Calculated properties

Calculations on the carbon-cobalt pair (C_Si–Co_i) in diamond cubic Si (Fd-3m, No. 227) (orthorhombic C_2v center, charge q = 0) with PBEsol at r²SCAN's lattice (remark: further local modes may be missing) yield a mean C–Si distance over 4 neighbors of the defect C atom in a 64-site cell with one k-point of 1.985 angstrom.